tetragonal NaNb₄O₅F [P4/mmm, tetragonal], (001) biaxial strain, ε_∥ = +2%, ε_⊥ = 0 by r²SCAN -> average nearest-neighbour interatomic distance 2.185 Å, shortest bond length from F to its first coordination sphere 2.150 Å, maximum first-shell bond length around fluorine 2.150 Å
monoclinic Pb₆S₅Se [C2/m, monoclinic], (001) biaxial strain, ε_∥ = +3%, ε_⊥ = 0 by r²SCAN -> average nearest-neighbour interatomic distance 3.029 Å, shortest bond length from Pb to its first coordination sphere 3.006 Å, maximum first-shell bond length around lead 3.168 Å
Ga2Te2Se, sheet by GGA-PBEsol -> average nearest-neighbour interatomic distance 2.534 Å, distance between the outermost atomic planes 4.914 Å, a 3.899 Å, b-axis lattice constant 10.22 Å, mean distance between the Ga site and its first-shell neighbors 2.778 Å
beta-molybdenum digermanide, (001) biaxial strain, ε_∥ = +1%, ε_⊥ = 0 by GGA-PBEsol -> average nearest-neighbour interatomic distance 2.671 Å, shortest bond length from Ge to its first coordination sphere 2.655 Å, maximum first-shell bond length around germanium 2.767 Å
tetragonal Ni₂Al₅ [I4/mmm, tetragonal], uniaxial [110] strain of +2.4%, laterally clamped by GGA-PBEsol -> average nearest-neighbour interatomic distance 2.574 Å, shortest bond length from Al to its first coordination sphere 2.452 Å, maximum first-shell bond length around aluminum 2.935 Å
HfPtSSe₃, atomically thin sheet, +1% in-plane biaxial strain by GGA-PBEsol -> average nearest-neighbour interatomic distance 2.502 Å, distance between the outermost atomic planes 3.245 Å, shortest bond length from S to its first coordination sphere 2.481 Å, maximum first-shell bond length around sulfur 2.483 Å
orthorhombic GdNi [Cmcm, orthorhombic], uniaxial [001] strain of -3.6%, laterally clamped by GGA-PBE -> average nearest-neighbour interatomic distance 2.700 Å, shortest bond length from Gd to its first coordination sphere 2.857 Å, maximum first-shell bond length around gadolinium 2.980 Å
cubic PtNi₃ [Pm3̄m, cubic], keeping the MnNi₃ lattice by GGA-PBEsol -> average nearest-neighbour interatomic distance 2.478 Å, average distance from the Pt site to its 12 nearest neighbors 2.478 Å
rhombohedral InAlO₃ [R3c, rhombohedral], (112̄0) biaxial strain, ε_∥ = +1%, ε_⊥ = 0 by GGA-PBEsol -> average nearest-neighbour interatomic distance 1.944 Å, shortest bond length from O to its first coordination sphere 1.897 Å, maximum first-shell bond length around oxygen 2.291 Å
FeSe, sheet, +1% biaxial strain in its plane by GGA-PBEsol (remark: doubtful) -> average nearest-neighbour interatomic distance 2.279 Å, distance between the outermost atomic planes 2.724 Å, shortest bond length from Fe to its first coordination sphere 2.279 Å, maximum first-shell bond length around iron 2.584 Å
cobalt aluminate spinel, (001) biaxial strain, ε_∥ = +3.6%, ε_⊥ = 0 by GGA-PBEsol -> average nearest-neighbour interatomic distance 1.942 Å, shortest bond length from O to its first coordination sphere 1.932 Å, maximum first-shell bond length around oxygen 2.001 Å
monoclinic In₃AlAs₄ [Cm, monoclinic], uniaxial [100] strain of +2%, laterally clamped by GGA-PBE -> average nearest-neighbour interatomic distance 2.594 Å, shortest bond length from In to its first coordination sphere 2.654 Å, maximum first-shell bond length around indium 2.716 Å
K4CuAlF8 [C2/m], -3% biaxial strain in the (001) plane, other dimensions held by GGA-PBEsol -> average nearest-neighbour interatomic distance 2.085 Å, shortest bond length from K to its first coordination sphere 2.413 Å, maximum first-shell bond length around potassium 3.328 Å
MnPTe3, sheet, -3% biaxial strain in its plane by LDA -> average nearest-neighbour interatomic distance 2.456 Å, distance between the outermost atomic planes 3.208 Å, shortest bond length from Mn to its first coordination sphere 2.549 Å, maximum first-shell bond length around manganese 2.549 Å
rhombohedral InGa₅N₆ [R3, rhombohedral], (112̄0) biaxial strain, ε_∥ = +1.6%, ε_⊥ = 0 by GGA-PBE -> average nearest-neighbour interatomic distance 2.001 Å, shortest bond length from In to its first coordination sphere 2.162 Å, maximum first-shell bond length around indium 2.170 Å
CoNiCu2 [P3m1], -3% biaxial strain in the (0001) plane, other dimensions held by GGA-PBE -> average nearest-neighbour interatomic distance 2.439 Å, shortest bond length from Ni to its first coordination sphere 2.439 Å, maximum first-shell bond length around nickel 2.530 Å
TlI-type tin monosulfide, uniaxial [001] strain of +1.6%, laterally clamped by rev-vdW-DF2 -> average nearest-neighbour interatomic distance 2.599 Å, shortest bond length from S to its first coordination sphere 2.599 Å, maximum first-shell bond length around sulfur 2.929 Å
rhombohedral Ti₄CrC₅ [R3̄m, rhombohedral], (0001) biaxial strain, ε_∥ = -1.5%, ε_⊥ = 0 by GGA-PBE -> average nearest-neighbour interatomic distance 2.106 Å, shortest bond length from Cr to its first coordination sphere 2.054 Å, maximum first-shell bond length around chromium 2.054 Å
trigonal Zr₂HfO₆ [P3̄m1, trigonal], keeping the Zr₂TiO₆ lattice by GGA-PBE -> average nearest-neighbour interatomic distance 2.157 Å, average distance from the Hf site to its 8 nearest neighbors 2.172 Å
cubic TiNiGe [F4̄3m, cubic], keeping the TiNiSn lattice by GGA-PBEsol -> average nearest-neighbour interatomic distance 2.540 Å, average distance from the Ge site to its 4 nearest neighbors 2.540 Å
WMoSe₄, atomically thin sheet, keeping the WMoS₄ lattice by GGA-PBE -> average nearest-neighbour interatomic distance 2.520 Å, distance between the outermost atomic planes 3.448 Å, average distance from the Se site to its 3 nearest neighbors 2.521 Å
orthorhombic WTiO₄ [Cmmm, orthorhombic], uniaxial [100] strain of +4.5%, laterally clamped by GGA-PBE -> average nearest-neighbour interatomic distance 2.029 Å, shortest bond length from W to its first coordination sphere 2.032 Å, maximum first-shell bond length around tungsten 2.033 Å
orthorhombic GaSBr [Pmmn, orthorhombic], keeping the CrSBr lattice by rev-vdW-DF2 -> average nearest-neighbour interatomic distance 2.438 Å, average distance from the Ga site to its 6 nearest neighbors 2.463 Å
MnPt3 [P4/mmm], on the lattice of MnZn3 by GGA-PBE -> average nearest-neighbour interatomic distance 2.676 Å, average distance from the Pt site to its 12 nearest neighbors 2.704 Å
cubic Ga₃Li [Pm3̄m, cubic], (111) biaxial strain, ε_∥ = -2.4%, ε_⊥ = 0 by GGA-PBE -> average nearest-neighbour interatomic distance 2.817 Å, shortest bond length from Li to its first coordination sphere 2.817 Å, maximum first-shell bond length around lithium 2.864 Å
tetragonal BaPbSn₂O₆ [P4/mmm, tetragonal], [100]–[001] shear strain: +3.6% by GGA-PBEsol -> average nearest-neighbour interatomic distance 2.208 Å, shortest bond length from Ba to its first coordination sphere 2.885 Å, maximum first-shell bond length around barium 2.951 Å
tetragonal PbSn₄Se₅ [I4/mmm, tetragonal], under uniaxial strain of +2.25% in the [100] direction by GGA-PBEsol (remark: doubtful: the k-mesh, or the interpolation on it, may be too coarse) -> average nearest-neighbour interatomic distance 2.961 Å, shortest bond length from Se to its first coordination sphere 2.944 Å
orthorhombic Sr₄Fe₄O₁₁ [Cmmm, orthorhombic], uniaxial [001] strain of -3%, laterally clamped by r²SCAN -> average nearest-neighbour interatomic distance 2.026 Å, shortest bond length from Sr to its first coordination sphere 2.515 Å, maximum first-shell bond length around strontium 2.970 Å
Ta₂Te₃S, atomically thin sheet, keeping the Mo₂Te₃S lattice by GGA-PBEsol -> average nearest-neighbour interatomic distance 2.585 Å, distance between the outermost atomic planes 3.978 Å, average distance from the Ta site to its 6 nearest neighbors 2.692 Å
NbWS₄, atomically thin sheet, +0.8% in-plane biaxial strain by r²SCAN -> average nearest-neighbour interatomic distance 2.428 Å, distance between the outermost atomic planes 3.102 Å, shortest bond length from W to its first coordination sphere 2.415 Å, maximum first-shell bond length around tungsten 2.431 Å
trigonal CoCu [P3m1, trigonal], (0001) biaxial strain, ε_∥ = +1.5%, ε_⊥ = 0 by GGA-PBE -> average nearest-neighbour interatomic distance 2.508 Å, shortest bond length from Co to its first coordination sphere 2.429 Å, maximum first-shell bond length around cobalt 2.596 Å
rhombohedral CdZnSi₂O₆ [R3, rhombohedral], uniaxial [11̄00] strain of +3%, laterally clamped by GGA-PBEsol -> average nearest-neighbour interatomic distance 1.848 Å, shortest bond length from Zn to its first coordination sphere 1.944 Å, maximum first-shell bond length around zinc 1.965 Å